First-principles data

r2SCAN on r2SCAN+rVV10 geometries predicts that intact adsorbed SiMe2(NMe2)2 on bare AlN (101̄0) substrate (surface concentration Γ = 1.08 nm⁻²) (remark: at best metastable, as a reacted form is lower) has an adsorption-induced vacuum level shift ΔE_vac (relative to the surface without adsorbate) of -1.92 eV.

r2SCAN on r2SCAN+rVV10 geometries gives the adsorbed product of the step (O)2HfCl2* + H2O → (O)2HfCl(OH)* + HCl (earlier: HfCl4 binds at O-H and loses Cl as HCl, then the grafted group loses Cl as HCl to another O-H) on a-SiO₂ (4.1 OH/nm²) (surface concentration Γ = 0.69 nm⁻²) (remark: one small patch, and a learned potential made the glass; the surface is metastable, as it has a lower form; the product may have lower forms) an adsorption-induced vacuum level shift ΔE_vac (relative to the surface without adsorbate) of -0.06 eV.

r2SCAN on r2SCAN+rVV10 geometries gives reacted acetic acid (split into C2H3O2 (on In and Zn) and H (on O)) on bare amorphous InGaZnO₄ substrate (surface concentration Γ = 0.86 nm⁻²) (remark: one small patch, and a learned potential made the glass; other products may be lower) an adsorption-induced vacuum level shift ΔE_vac (relative to the surface without adsorbate) of -0.87 eV.

r2SCAN on r2SCAN+rVV10 geometries predicts that intact adsorbed SiMe2(NMe2)2 on bare monoclinic-phase HfO₂ (1̄11) substrate (surface concentration Γ = 0.76 nm⁻²) (remark: at best metastable, as a reacted form is lower) has an adsorption-induced vacuum level shift ΔE_vac (relative to the surface without adsorbate) of -1.12 eV.

r2SCAN on r2SCAN+rVV10 geometries predicts that intact adsorbed NH3 on amorphous Al2O3 with 7.2 OH per nm² (coverage 0.90 per nm²) (remark: one small patch, and a learned potential made the glass; the surface is metastable, as it has a lower form) has an adsorption-induced vacuum level shift ΔE_vac (relative to the surface without adsorbate) of -0.71 eV.

r2SCAN on r2SCAN+rVV10 geometries gives intact adsorbed AlCl3 on fluorinated MgO(111), with 13.1 bridging F per nm² (surface concentration Γ = 1.09 nm⁻²) an adsorption-induced vacuum level shift ΔE_vac (relative to the surface without adsorbate) of 1.16 eV.

r2SCAN on r2SCAN+rVV10 geometries gives intact adsorbed HNEtMe on Si(100)-p(2×2) (clean, buckled dimers) (surface concentration Γ = 0.85 nm⁻²) an adsorption-induced vacuum level shift ΔE_vac (relative to the surface without adsorbate) of -1.10 eV.

r2SCAN on r2SCAN+rVV10 geometries gives the adsorbed product of the step O-Hf(C5H5)(NMe2)2* + H2O → O-Hf(C5H5)(NMe2)(OH)* + HNMe2 (earlier: HfCp(NMe2)3 binds at O-H and loses NMe2 as HNMe2) on hydroxylated monoclinic ZrO2(-111), with 4.5 bridging OH per nm² (coverage 0.75 per nm²) (remark: the product may have lower forms) an adsorption-induced vacuum level shift ΔE_vac (relative to the surface without adsorbate) of -0.22 eV.

r2SCAN on r2SCAN+rVV10 geometries gives intact adsorbed Hf(OMe)4 on 4H-SiC(0001), with one OH on each top Si atom (coverage 1.02 per nm²) (remark: an idealized termination) an adsorption-induced vacuum level shift ΔE_vac (relative to the surface without adsorbate) of 0.11 eV.

r2SCAN on r2SCAN+rVV10 geometries gives reacted AlMe3 (split into C2H6Al (on Ge) and CH3 (on Si)) on H:Si₀.₅Ge₀.₅(100)-(2×1) with both atoms of every dimer singly H-terminated (surface concentration Γ = 0.82 nm⁻²) (remark: one random arrangement of the alloy; other products may be lower) an adsorption-induced vacuum level shift ΔE_vac (relative to the surface without adsorbate) of -0.17 eV.

r2SCAN on r2SCAN+rVV10 geometries gives the adsorbed product of the step N-H* + AlEt3 → N-AlEt2* + C2H6 on NH₂/NH-terminated β-Si₃N₄(0001) with 6.0 NH₂ nm⁻² and 6.0 NH nm⁻² (surface concentration Γ = 0.67 nm⁻²) (remark: the product may have lower forms) an adsorption-induced vacuum level shift ΔE_vac (relative to the surface without adsorbate) of 0.44 eV.

r2SCAN on r2SCAN+rVV10 geometries gives the adsorbed product of the step NH2* + aniline → NHPh* + NH3 on GaN(10-10), with one NH2 on each top Ga and one H on each top N (coverage 1.01 per nm²) (remark: the product may have lower forms) an adsorption-induced vacuum level shift ΔE_vac (relative to the surface without adsorbate) of 0.39 eV.